Simulation summary

## ordered BeGeAs0.5P1.5 in No. 5
r²SCAN results
bulk elastic modulus: 87 GPa

## Zn7Ni8VO16 in R-3m
r2SCAN+U results
bulk elastic modulus: 202 GPa

## Bi2In4O9 in No. 55
r²SCAN results
bulk elastic modulus: 74 GPa

## Ag18Bi5WSe18 in No. 143
r2SCAN+rVV10 results
bulk elastic modulus: 38 GPa